Q: What does optB88-vdW give for MgGa$_{2}$SnN$_{4}$ (Pmm2, No. 25)?
A: The hole effective mass (harmonic mean over directions) is 0.269 m_e.